formula, space group, method, density of states within about 0.4 eV of the Fermi level [states/eV per atom]
CuY6Se3S2, C2/m, SG4, 0.428